Q: What does r²SCAN+SOC give for electrons in Suzuki-type Li6MgBr8 in Fm-3m?
A: The Seebeck coefficient at 900 K (doping 1e+18 per cm³) is -502 μV/K, the Seebeck coefficient at 900 K (doping 1e+19 per cm³) is -307 μV/K and the Seebeck coefficient at 900 K (doping 1e+20 per cm³) is -132 μV/K.

Q: What does r²SCAN+SOC give for holes in KHC3O2 in P21/c (remark: The holes are so heavy that they may hop rather than move in bands, which the calculation assumes)?
A: The Seebeck coefficient at 900 K (doping 1e+18 per cm³) is 819 μV/K, the Seebeck coefficient at 900 K (doping 1e+19 per cm³) is 621 μV/K, the Seebeck coefficient at 900 K (doping 1e+20 per cm³) is 422 μV/K and the Seebeck coefficient at 900 K (doping 1e+21 per cm³) is 217 μV/K.

Task: estimate the r²SCAN+SOC result for holes in CuH10C10P2O2I in C2.
Answer: Seebeck coefficient at 900 K (doping 1e+18 per cm³) 681 μV/K, Seebeck coefficient at 900 K (doping 1e+19 per cm³) 483 μV/K, Seebeck coefficient at 900 K (doping 1e+20 per cm³) 283 μV/K and Seebeck coefficient at 900 K (doping 1e+21 per cm³) 74 μV/K

Task: estimate the r²SCAN+SOC result for electron carriers in Au₇P₁₀I in P-31m (remark: The undoped crystal's own electrons and holes change the coefficient by 10 μV/K or more up to 10¹⁸ per cm³ at 600 K and up to 10¹⁹ at 900 K, and the second set's often at heavier doping and lower temperature too. Those values hang on the gap, and on giving electrons and holes the same relaxation time. r2SCAN usually makes a gap too narrow. HSE06 gives these bands a gap of 0.83 eV).
Answer: Seebeck coefficient at 900 K (doping 1e+18 per cm³) -198 μV/K, Seebeck coefficient at 900 K (doping 1e+19 per cm³) -295 μV/K and Seebeck coefficient at 900 K (doping 1e+20 per cm³) -174 μV/K

Task: estimate the HSE06+SOC result for p-type carriers in BaCa₂MgSi₂O₈ in P-3 (remark: The holes are so heavy that they may hop rather than move in bands, which the calculation assumes).
Answer: Seebeck coefficient at 900 K (doping 1e+18 per cm³) 868 μV/K, Seebeck coefficient at 900 K (doping 1e+19 per cm³) 670 μV/K, Seebeck coefficient at 900 K (doping 1e+20 per cm³) 472 μV/K and Seebeck coefficient at 900 K (doping 1e+21 per cm³) 274 μV/K

Task: estimate the HSE06+SOC result for p-type carriers in Ba₃WO₆ in Fm-3m.
Answer: Seebeck coefficient at 900 K (doping 1e+18 per cm³) 908 μV/K, Seebeck coefficient at 900 K (doping 1e+19 per cm³) 710 μV/K, Seebeck coefficient at 900 K (doping 1e+20 per cm³) 511 μV/K and Seebeck coefficient at 900 K (doping 1e+21 per cm³) 312 μV/K

Q: What does r²SCAN+SOC give for holes in CaLaAgF6 in P3 (remark: The holes are so heavy that they may hop rather than move in bands, which the calculation assumes)?
A: The Seebeck coefficient at 900 K (doping 1e+18 per cm³) is 850 μV/K, the Seebeck coefficient at 900 K (doping 1e+19 per cm³) is 651 μV/K, the Seebeck coefficient at 900 K (doping 1e+20 per cm³) is 453 μV/K and the Seebeck coefficient at 900 K (doping 1e+21 per cm³) is 253 μV/K.

Q: What does r²SCAN+SOC give for electrons in Ba4HfO6 in R-3c?
A: The Seebeck coefficient at 900 K (doping 1e+18 per cm³) is -765 μV/K, the Seebeck coefficient at 900 K (doping 1e+19 per cm³) is -567 μV/K, the Seebeck coefficient at 900 K (doping 1e+20 per cm³) is -369 μV/K and the Seebeck coefficient at 900 K (doping 1e+21 per cm³) is -174 μV/K.

Task: estimate the HSE06+SOC result for electrons in BaSrCaMgSi2O8 in P3m1.
Answer: Seebeck coefficient at 900 K (doping 1e+18 per cm³) -534 μV/K, Seebeck coefficient at 900 K (doping 1e+19 per cm³) -338 μV/K and Seebeck coefficient at 900 K (doping 1e+20 per cm³) -162 μV/K

Q: What does r²SCAN+SOC give for holes in Ca2BiIrO8 in Cmmm (remark: The undoped crystal's own electrons and holes change the coefficient by 10 μV/K or more up to 10¹⁹ per cm³ at 600 K and up to 10²⁰ at 900 K, and the second set's often at heavier doping and lower temperature too. Those values hang on the gap, and on giving electrons and holes the same relaxation time. r2SCAN usually makes a gap too narrow. HSE06 gives these bands a gap of 1.25 eV)?
A: The Seebeck coefficient at 900 K (doping 1e+18 per cm³) is 206 μV/K, the Seebeck coefficient at 900 K (doping 1e+19 per cm³) is 213 μV/K, the Seebeck coefficient at 900 K (doping 1e+20 per cm³) is 258 μV/K and the Seebeck coefficient at 900 K (doping 1e+21 per cm³) is 177 μV/K.

Q: What does HSE06+SOC give for electrons in Ca3Ga2O6 in I4/mmm?
A: The Seebeck coefficient at 900 K (doping 1e+18 per cm³) is -546 μV/K, the Seebeck coefficient at 900 K (doping 1e+19 per cm³) is -349 μV/K and the Seebeck coefficient at 900 K (doping 1e+20 per cm³) is -167 μV/K.

Task: estimate the r²SCAN+SOC result for p-type carriers in CaHfGeO₅ in C2/c.
Answer: Seebeck coefficient at 900 K (doping 1e+18 per cm³) 803 μV/K, Seebeck coefficient at 900 K (doping 1e+19 per cm³) 605 μV/K, Seebeck coefficient at 900 K (doping 1e+20 per cm³) 407 μV/K and Seebeck coefficient at 900 K (doping 1e+21 per cm³) 210 μV/K

Task: estimate the r²SCAN+SOC result for electrons in GeNb2O6 in Cc.
Answer: Seebeck coefficient at 900 K (doping 1e+18 per cm³) -796 μV/K, Seebeck coefficient at 900 K (doping 1e+19 per cm³) -598 μV/K, Seebeck coefficient at 900 K (doping 1e+20 per cm³) -400 μV/K and Seebeck coefficient at 900 K (doping 1e+21 per cm³) -200 μV/K

Q: What does HSE06+SOC give for p-type carriers in Sr₃Sc₂O₆ in I4/mmm?
A: The Seebeck coefficient at 900 K (doping 1e+18 per cm³) is 693 μV/K, the Seebeck coefficient at 900 K (doping 1e+19 per cm³) is 495 μV/K, the Seebeck coefficient at 900 K (doping 1e+20 per cm³) is 300 μV/K and the Seebeck coefficient at 900 K (doping 1e+21 per cm³) is 136 μV/K.

Task: estimate the r²SCAN+SOC result for p-type carriers in Sr₄Ta₂O₉ in P6₃/m (remark: The holes are so heavy that they may hop rather than move in bands, which the calculation assumes).
Answer: Seebeck coefficient at 900 K (doping 1e+18 per cm³) 837 μV/K, Seebeck coefficient at 900 K (doping 1e+19 per cm³) 639 μV/K, Seebeck coefficient at 900 K (doping 1e+20 per cm³) 440 μV/K and Seebeck coefficient at 900 K (doping 1e+21 per cm³) 242 μV/K

Q: What does HSE06+SOC give for electron carriers in SrB₂O₄ in P2₁/c?
A: The Seebeck coefficient at 900 K (doping 1e+18 per cm³) is -693 μV/K, the Seebeck coefficient at 900 K (doping 1e+19 per cm³) is -496 μV/K, the Seebeck coefficient at 900 K (doping 1e+20 per cm³) is -306 μV/K and the Seebeck coefficient at 900 K (doping 1e+21 per cm³) is -146 μV/K.